Calculated properties

Formula  Symmetry  Theory  Assured hole complexity factor calculated with the HSE06 hybrid functional  Assured hole density-of-states effective mass (HSE06) [m_e]  n-type Fermi surface complexity factor N_v*K* from HSE06  HSE06 electron effective mass along the lightest direction [m_e]  Largest principal electron effective mass (HSE06) [m_e]  Minimum vertical separation between the two lowest conduction bands near the CBM (HSE06) [eV]
AuPbF5  C2/c  HSE06  2.1  3.38  1.8  0.78  10.4  0.50